Calculated properties

[optB88-vdW] In2Ga4TeS3Se2 (Cm) (remark: doubtful: it includes the strain energy of another functional's geometry): mixing energy relative to InGa2Te2Se and InGa2S2Se in the Cm structure = 8.321 meV per atom